Computed values

At the r2SCAN meta-GGA level, Sc3Ir2In4 (space group P-6, No. 174) shows an average atomic basin volume of scandium from Bader analysis of 11.7 Å³, an average atomic basin volume of iridium from Bader analysis of 26.2 Å³ and an average atomic basin volume of indium from Bader analysis of 23.2 Å³.

At the r2SCAN+rVV10 level, KPdPS4 (space group P42/mnm) shows a Bader partial charge averaged over K sites of 0.85 e, a Bader partial charge averaged over Pd sites of 0.40 e, a Bader partial charge averaged over P sites of 1.59 e and a Bader partial charge averaged over S sites of -0.71 e.

According to r2SCAN with spin–orbit coupling, AgAuF6 (space group P312, No. 149) has a valence-band spin splitting of 28 meV and an energy separation of the spin-split conduction bands of 56 meV.

According to HSE06 hybrid DFT, CaMgVO4F (space group C2/c, No. 15) has a computed E_g of 5.49 eV.